Calculated properties

A randomly substituted solid solution of Ag0.125Cu0.875AlSe2 in No. 122 was studied in r²SCAN, where its formation energy equals -0.75 eV/atom.
Bi2GaIn(001) surface in No. 122 (terminated by half a plane of Bi over InGa) was studied in r2SCAN+rVV10, where its outer atoms move out from slab middle (Bi) equals 0.09 Å.
α-N2SZr2(01-11) surface (terminated by N over Zr) was studied in r²SCAN, where its outer atoms move out from slab middle (N) equals -0.07 Å.
A fluorine-for-sulfur substitution (F_S) in Mg4STe3 in No. 31 was studied in DD-RSH-CAM, where its transition level above valence band (+1/0) equals 2.70 eV, its transition level below conduction band (+1/0) equals 1.33 eV, its transition level above valence band (0/-1) equals 2.79 eV and its transition level below conduction band (0/-1) equals 1.24 eV.
Within r²SCAN, a defect pair of a carbon-for-silicon substitution and a carbon-for-silicon substitution (C_Si–C_Si) in alpha-quartz silica (remark: C_Si–C_Si(0) may not be converged) is found to have a transition level above valence band (+1/0) of 1.81 eV.
Within r2SCAN+rVV10 with HSE06 band edges, a vacancy on the tin sublattice (V_Sn) in As3Mg2PSn2 in No. 5 (remark: further charges may be stable) is found to have a unpaired electrons (charge +2) of 0.00, a unpaired electrons (charge +1) of 1 and a unpaired electrons (charge 0) of 0.00.
Within r2SCAN with HSE06 band edges, a vacancy on the bismuth sublattice (V_Bi) in Bi10O24Se3 in No. 5 (Wyckoff site 4c, atomic coordinates 0.24, 0.5, 0.82) is found to have a zero phonon line (electron capture at charge +1) of 2.18 eV, a relaxation energy (electron capture at charge +1) of 1.43 eV, a mean phonon energy (electron capture at charge +1) of 83 meV and a classical barrier to nonradiative capture (electron capture at charge +1) of 0.10 eV.
Within r2SCAN with HSE06 band edges, As on O's site in cubic Sc2O3 in Ia-3 (remark: further charges may be stable) is found to have a transition level above valence band (+3/+1) of 2.59 eV, a transition level below conduction band (+3/+1) of 3.10 eV, a transition level above valence band (+1/-1) of 3.49 eV and a transition level below conduction band (+1/-1) of 2.20 eV.
Al on Mg's site in Mg6SeS5 in C2/m (site 8j at 0.24 0.33 0.75) was studied in r2SCAN with HSE06 band edges, where its emission width at 300 K (hole capture at charge 0) equals 0.45 eV.
Within r2SCAN with HSE06 band edges, a sodium-for-barium substitution (Na_Ba) in barium nitride hydride in No. 166 (remark: further charges may be stable) is found to have a unpaired electrons (charge +2) of 1 and a unpaired electrons (charge -1) of 0.00.
Within r2SCAN+rVV10 with HSE06 band edges, interstitial H in Ag2Al2Te3Se in C2 is found to have a transition level above valence band (+1/-1) of 0.81 eV and a transition level below conduction band (+1/-1) of 1.26 eV.
Within r2SCAN with HSE06 band edges, a fluorine-for-oxygen substitution (F_O) in gamma-bismuth triborate in No. 14 (Wyckoff 4e, fractional coordinates (0.23, 0.58, 0.94), defect formation energy minimized over allowed chemical potentials) is found to have a formation energy with Fermi level at valence band top (charge +1) of -2.28 eV, a formation energy with Fermi level at valence band top (charge 0) of 1.36 eV and a formation energy with Fermi level at valence band top (charge -1) of 5.91 eV.